HSE06 on r²SCAN geometries run on a-InGaZnO4 (low density, 4.75 g/cc), Zn atom (bonded to 4 O; 2.81 Å from the defect) at an O vacancy holding two H (charge +2; as one H on metal and a hydroxyl; the missing O was bonded to 1 Ga and 2 Zn; nearest metals Ga at 1.8 Å, Zn at 2.5 Å, Zn at 2.8 Å, In at 3.1 Å and Ga at 3.7 Å) (remark: such values missed their lab check; a learned potential made the glass) finished: quadrupole coupling C_Q of ⁶⁷Zn = 25.9 MHz